Calculated properties

Q: What does HSE06 give for AgInI4 (I-4)?
A: The lattice constant a is 6.765 Å, the c lattice constant is 12.19 Å, the ρ is 4.347 g/cm3 and the average nearest-neighbor distance ⟨d_NN⟩ is 2.762 Å.

Q: What does PBEsol give for Mo3AlGa2Sb3 (Fmm2) (-2.4% biaxial strain in the (100) plane) (remark: without LO-TO splitting)?
A: The highest optical phonon frequency at Γ is 353 1/cm.

Q: What does PBEsol give for CdCN2 (R-3m)?
A: The Hill shear modulus is 24.25 GPa, the E_VRH is 67.21 GPa, the single-crystal elastic constant C11 is 119.9 GPa, the single-crystal elastic constant C12 is 61.43 GPa and the single-crystal elastic constant C13 is 81.76 GPa.

Q: What does HSEsol give for antiperovskite Sr3SnO (Pm-3m, no. 221) (biaxial ε_∥ = -2.4%, (001) plane)?
A: The mean atomic volume is 25.5 Å³ per atom.